PBEsol at r2SCAN's lattice gives the $\mathrm{H_{i}}$–$\mathrm{N_{i}}$ center in aluminum nitride (AlN) (charge 0, C1 symmetry, local vibrational mode: the 3rd highest of 4, mainly a stretch of N-N) a harmonic vibrational frequency of 1103 1/cm. DFT-HSE06 predicts that $\mathrm{Au_{Hf}}$ in monoclinic hafnia (net magnetization 0 μB (q = -3), 1 μB (q = -4)) (remark: it has rearranged away from the named sites; one charge is never the lowest (negative U); from an extrapolated curve; such values missed their lab check) has a ΔE$_{rel}$ at q = -4, initial geometry q = -3 of 1.50 eV and a Huang–Rhys factor for lattice relaxation after the charge-state change -3 → -4, evaluated in charge state -4 of 73. RPBE gives CoSi2 in Fm-3m (fluorite-type structure, under a constant hydrostatic tension of 2 GPa, in tension along [100], other stresses relaxed, stress and strain counted from the hydrostatic state) (remark: past the first instability in r2SCAN) a true stress σ at a tensile strain of 45% of 31.8 GPa, a true stress σ at a tensile strain of 47.5% of 32.3 GPa, a true stress σ at a tensile strain of 50% of 32.6 GPa, a true stress σ at a tensile strain of 52.5% of 32.8 GPa, a true stress σ at a tensile strain of 55% of 32.9 GPa and a true stress σ at a tensile strain of 57.5% of 32.8 GPa. r2SCAN on r2SCAN+rVV10 geometries predicts that a free-standing (110) film of 4 cation layers cut from non-polar orthorhombic (Pbcn) ZrO2 (indexed on a 5.0 × 5.6 × 5.2 Å cell, with 2 H2O taken up on each face per 39 Å² cell) (remark: not checked against measurements; the Pbcn crystal isn't quite a minimum; it may have no barrier to the lower form; sensitive to the arrangement of H; only metastable) has a vacuum-level difference ΔE$_{vac}$ between the two sides (absolute value) of 0.00 eV. optB88-vdW//r2SCAN+rVV10 gives the reaction Hhfac → hfac* + H* (by O-H scission, opening one of the surface's Si-O bonds; Hhfac = hexafluoroacetylacetone (enol)) on OH-terminated amorphous SiO$_2$ (4.1 OH nm⁻²) (1.45 nm² of surface per supercell) (remark: not checked against measurements; one patch of a glass that a learned potential made; the slab has a lower form) an adsorbed-product state energy with respect to the isolated reactants of -0.41 eV. detailed balance with unit sticking on optB88-vdW//rev-vdW-DF2 predicts that CO$_2$/IrSi(011), Si-terminated, axes b < a < c (remark: the same calculation in rev-vdW-DF2 missed its lab check on binding energies) has a desorption rate constant at 200 °C, log10(k/s⁻¹) of 6.6, a desorption rate constant at 300 °C, log10(k/s⁻¹) of 8.2 and a desorption rate constant at 400 °C, log10(k/s⁻¹) of 9.4. LAK on r2SCAN geometries gives a Ga atom (neighbours O at 1.85, 1.88 and 1.90 Å; H at 1.53 Å; nearest metal Ga at 2.97 Å; 1.53 Å from the defect) at interstitial H (charge -1; as H on metal; nearest metals Ga at 1.5 Å, In at 3.0 Å, Ga at 3.2 Å, Ga at 3.4 Å and Ga at 3.5 Å) in amorphous InGaZnO4 of low density (4.75 g/cm³) (remark: such values missed their lab check; a learned potential made the glass; usually not the lowest form at this charge) a ⁷¹Ga quadrupole coupling C_Q (eQV_zz/h) of -31.2 MHz and a quadrupolar asymmetry parameter η$_Q$ of 0.27. DFT-PBEsol gives wurtzite-type AlN containing Zr at 6.25% of cation sites and charge-balancing cation vacancies at 2.08% of cation sites ((0001) thin film under +1% biaxial strain, one quasirandom Al$_{44}$Zr$_3$N$_{48}$ supercell, monodomain state) (remark: the same calculation in r2SCAN+rVV10 missed its lab check) a d$_{33}$,eff of a clamped film along the film normal of 8.97 pm/V. DFT-PBEsol predicts that carbon (C) in No. 227 (stretched along [111], otherwise unconstrained) has a true stress σ at a tensile strain of 13.2% of 88.5 GPa, a true stress σ at a tensile strain of 13.8% of 88.6 GPa, a true stress σ at a tensile strain of 14.4% of 87.8 GPa and a true stress σ at a tensile strain of 15% of 84.0 GPa. transition-state theory with Eckart tunneling on ωB97M-V//ωB97X-D3(BJ) predicts that gas-phase ligand exchange between WOCl$_4$ and SiH$_3$N(CH$_3$)$_2$ to form WO(N(CH$_3$)$_2$)Cl$_3$ and SiH$_3$Cl (remark: not checked against measurements) has a log10 of the high-pressure-limit rate constant (cm³ molecule⁻¹ s⁻¹) at 100 °C of -19.1, a log10 of the high-pressure-limit rate constant (cm³ molecule⁻¹ s⁻¹) at 200 °C of -18.5, a log10 of the high-pressure-limit rate constant (cm³ molecule⁻¹ s⁻¹) at 300 °C of -18.1 and a log10 of the high-pressure-limit rate constant (cm³ molecule⁻¹ s⁻¹) at 400 °C of -17.8. ωB97M(2)//PBE0-D3(BJ) predicts that the gas-phase reaction TaCl4(OEt) → TaCl4(OH) + C2H4 (remark: not checked against measurements) has a molar enthalpy of reaction, Δ_rH_m, at 298 K of 88.5 kJ mol⁻¹. transition-state theory on r2SCAN+rVV10 gives the reaction Hf(NMe2)4 → C8H23HfN4* + H* (by C-H scission; Hf(NMe2)4 = tetrakis(dimethylamido)hafnium) at a full inhibitor layer of pyridine (bound by pyridine → C5H4N* + ½ H2; 4.7 per nm²) on clean Cu(111) (in-plane cell area 1.48 nm², pressure of the gas 10 Pa) (remark: not checked against measurements; a product has no bond to the surface, and might desorb; the inhibitors move aside, over an unknown barrier; with estimated vibrations) a log10 of the reverse rate constant in s⁻¹ at 250 °C of 7.5. RPBE ΔSCF on r2SCAN+rVV10 geometries predicts that a Cl atom (in Cl3MoO; bonded to Mo, and to 3 Mo of the surface) of the adsorbed product of the step MoOCl4 → MoOCl3* + Cl* on clean Mo(110) (adsorption density 0.89 nm⁻²) (remark: not checked against measurements; the product may have lower forms) has a Cl 2p3/2 CLS vs. Mo-bonded Cl in gas-phase MoOCl$_4$ (WF of the adsorbate-free surface added) of -1.69 eV. rev-vdW-DF2 gives P2(ads) → 2 P(ads) on Ir(211) a d(P–P) at the saddle point for the bond being cleaved of 2.58 Å, a magnitude of the imaginary vibrational wavenumber at the saddle point, slab kept rigid of 93 1/cm, a transition-state net Bader charge of the adsorbate of 0.32 e and a ZPE(TS) − ZPE(reactant state) of -0.01 eV. DFT-HSE06 predicts that indium-doped wurtzite Al$_{0.83}$Sc$_{0.17}$N (12.5% of cation sites) (single-domain, fully relaxed Al$_{34}$Sc$_8$In$_6$N$_{48}$ supercell, one special quasi-random structure) (remark: not checked against measurements) has an e$_{33}$ of 1.78 C m⁻², an e$_{31}$ of -0.65 C m⁻², an e$_{15}$ of -0.32 C m⁻² and a piezoelectric modulus e$_{31}$,f of a laterally clamped film of -1.42 C m⁻². rev-vdW-DF2 predicts that atomic F adsorbed on Al-terminated θ-CuAl2(001) has a d$_{min}$(F–Al), adsorbate F to surface Al of 1.70 Å. RPBE//r2SCAN+rVV10 gives the etch step *RuO3 + *Cl → RuO3Cl(g) (the Ru is an adatom, and takes Cl from the terrace) on Ru(0001) whose terrace holds 6.0 Cl atoms per nm² (periodic surface cell, 1.01 nm² in area) (remark: not checked against measurements; a higher saddle may lie on the way; the open-shell product is less sure; the saddle may be that of another motion) a largest cumulative energy rise from any state to a later one on the reaction and desorption pathway of 2.84 eV. r2SCAN+rVV10 + transition-state theory with a kT/h prefactor gives a regular Si-Ge bond near the interface of SiO2 on Ge(001) (0.2 Å into the amorphous SiO2 from interface 2, total charge 0, reaction: Si-Ge + H2 → Si-H + H-Ge) (remark: one path at one site in one model; the reactants have a lower arrangement; not checked against measurements) a decadic logarithm of the forward rate constant in 1/s, corrected for zero-point energy, at 125 °C of -13.2 and a decadic logarithm of the forward rate constant in 1/s, corrected for zero-point energy, at 400 °C of -2.3. ωB97M-V/C-PCM//B3LYP-D4 predicts that the aqueous cleavage of the As-O bond of As(OH)2-OAs(OH)2 (a cluster model of the native oxide of a III-V compound of As) by H2O2 (keeping its O-O bond) (3 further explicit waters, etchant at 1 mol/L, an alternative to the lowest path found, associative path) (remark: this method missed its lab check) has a Gibbs energy of activation at 25 °C taken as the largest increase from the reactants or any preceding minimum of 105.9 kJ mol⁻¹. rev-vdW-DF2 predicts that TMA/Al(111) (clean surface) (adsorbed without dissociation, 0.91/nm²) (remark: the same calculation in r2SCAN+rVV10 missed its lab check) has an adsorption energy with respect to half a free trimethylaluminum dimer of -0.23 eV. RPBE//rev-vdW-DF2 gives CH$_2$OH adsorbed on the Al/Co-terminated CoAl(110) surface (remark: the same calculation in rev-vdW-DF2 missed its lab check) a formation energy relative to CH$_4$(g), H$_2$O(g) and H$_2$(g) of 1.67 eV. rev-vdW-DF2 predicts that breakdown of CH$_3$C(CH)N already adsorbed on nickel (111) into CH$_3$CN* and CH* (remark: this method missed its lab check) has a forward barrier E$_a$,fwd, referenced to the adsorbed reactant of 0.94 eV. r2SCAN+rVV10 gives 6.25 cat.% Al-doped HfO$_2$ in the m-phase (P21/c) with 1.56% of its O sites vacant for charge balance and the dopants progressively filling adjoining cation layers perpendicular to the b direction of the ferroelectric cell (unstrained Hf$_{30}$Al$_2$O$_{63}$ supercell) (remark: not checked against measurements) an isotropic aggregate bulk modulus, (K$_V$ + K$_R$)/2 of 177 GPa and a G$_{VRH}$ of 91 GPa. r2SCAN+rVV10 predicts that the short-circuited NiSi$_2$(111)/wz-ZnO(0001)/NiSi$_2$(111) heterostructure with each electrode terminated by its Si plane (film thickness 8 cation planes, fluorite NiSi$_2$ electrodes strained to the film, sharp interfaces, single domain) (remark: this method missed its lab check; carriers spilled into the film in r2SCAN+rVV10, so barriers and fields reflect a pinned band edge, not the interface; includes any change in the interface's bonding) has a change in electron barrier height on polarisation reversal (pointing away from the electrode minus towards it) of -0.73 eV, an n-type Schottky barrier shift for P away from the electrode relative to P toward it, rescaled to a thick ferroelectric layer of -0.70 eV and an effective electrode screening length (λ$_{eff}$) of -0.036 Å. scalar-relativistic LDA predicts that an isolated pair of neutral C and Pt atoms (lowest electronic state found, relative to the separate atoms) (remark: not checked against measurements; lacks spin-orbit coupling, which matters here) has a two-body interaction energy at 0.8 Å separation of 123.6 eV, a two-body interaction energy at 0.9 Å separation of 67.34 eV, a two-body interaction energy at 1 Å separation of 35.05 eV, a two-body interaction energy at 1.1 Å separation of 16.06 eV, a two-body interaction energy at 1.2 Å separation of 4.768 eV and a two-body interaction energy at 1.3 Å separation of -1.878 eV. transition-state theory on PBE0-D3(BJ) gives the gas-phase reaction Hf(MeCp)(OiPr)3 → Hf(MeCp)H(OiPr)2 + Me2CO (remark: not checked against measurements; the saddle lies below the separated products) a log10 of the high-pressure-limit rate constant in s⁻¹ at 200 °C of -9.5, a log10 of the high-pressure-limit rate constant in s⁻¹ at 300 °C of -5.6 and a log10 of the high-pressure-limit rate constant in s⁻¹ at 400 °C of -2.9. DFT-r2SCAN gives a Ga atom (bonded to 6 O; 3.16 Å from the defect) at interstitial H (charge +1; as a hydroxyl; nearest metals Ga at 2.4 Å, Zn at 2.6 Å, In at 2.7 Å, Ga at 2.8 Å and In at 2.9 Å) in a-In–Ga–Zn–O with cation ratio In:Ga:Zn = 2:2:1 (remark: not checked against measurements; a learned potential made the glass; without the cell's charged background, about 0.2 eV higher per unit of positive charge; with the core hole its sign may differ) an initial-state Ga 1s core-level binding energy shift relative to the Ga average in the defect-free film of -0.26 eV and an initial-state Ga 1s core-level binding energy shift relative to the same atom in the defect-free structure of 0.09 eV. DFT-HSE06 predicts that Zn on Si's site in Si2N2O in Cmc21 (in its lowest form at each charge) (remark: the supercell may bias an open shell's anisotropy; not checked against measurements) has a (-1/-2) charge transition level above the VBM at -1.5% hydrostatic volume change of 1.945 eV, a (-1/-2) charge transition level above the VBM at +1.5% hydrostatic volume change of 1.866 eV, a CTL (-1/-2) referenced to the valence band edge, -2% in-plane biaxial strain on (001) of 2.059 eV, a CTL (-1/-2) referenced to the valence band edge, +2% in-plane biaxial strain on (001) of 1.819 eV, a defect level E(-1/-2) − E$_v$, uniaxially stressed along [100] to -1% strain of 1.922 eV and a defect level E(-1/-2) − E$_v$, uniaxially stressed along [100] to +1% strain of 1.884 eV. DFT (LDA) predicts that a bilayer of MoSSe (Se-Mo-S from the bottom) on MoSSe (S-Mo-Se from the bottom) sliding from AbA BcB to AbA CaC stacking (stacking written from the bottom layer up, anion sites capitalized) (remark: not checked against measurements) has a 2D elastic stiffness constant C$_{11}$ of the monolayer of 135.2 N/m and a 2D elastic stiffness constant C$_{12}$ of the monolayer of 29.4 N/m. DFT-r2SCAN predicts that substitutional C on Si sites at the (131) twin boundary in C54 TiSi$_2$ (coverage of 1.37 solute atoms per nm², with c the longest axis and a the shortest) (remark: not checked against measurements) has an E$_{seg}$ at the most stable site vs. the same site type in bulk TiSi$_2$ (negative if bound) of -1.52 eV. PBE0-D3(BJ)//ωB97X-D3(BJ) predicts that the gas-phase ion-pair formation e⁻ + Rh(CO)(PMe3) → Rh(CO)⁻ + PMe3⁺ + e⁻ (remark: not checked against measurements) has a thermochemical threshold at 0 K of 8.27 eV. r2SCAN+rVV10 predicts that Y_Al at the 180° (10$\bar{1}$0) domain wall in wurtzite AlN (zigzag IDB*, -2% biaxial strain perpendicular to c, q = 0, 92 Å² of wall per defect) (remark: not checked against measurements) has a defect binding energy at the domain wall, where positive values favor binding of 0.049 eV and an abs(ΔE) between the two domains of 0.000 eV.